Computed values

[DFT-r2SCAN] Ga-Zn-O in the amorphous phase (Ga:Zn at. ratio 1:5), Zn atom (bonded to 4 O; to 5 O without the defect; 1.95 Å from the defect) at an O vacancy (charge 0; the missing O was bonded to 1 Ga and 3 Zn; nearest metals Ga at 1.4 Å, Zn at 1.7 Å, Zn at 2.0 Å, Zn at 2.3 Å and Zn at 3.4 Å) (remark: not checked against measurements; a learned potential made the glass; with the core hole its sign may differ): initial-state Zn 1s binding-energy shift (relative to its element's mean in the defect-free film) = 0.46 eV, initial-state Zn 1s binding-energy shift (relative to the same atom without the defect) = 0.63 eV